First-principles data

| Formula | Symmetry | System | Functional | Defect formation enthalpy ΔHf [eV] |
|---|---|---|---|---|
| Bi2Zn2Ba2O | P63/mmc | neutral Ba vacancy defect, site 2a at 0 0 0, Ba-rich | r2SCAN+rVV10 | 3.81 |